SiGe3 (P3m1, no. 156) by PBEsol+SOC (remark: doubtful: it includes the strain energy of another functional's geometry) => formation energy 0.02 eV per atom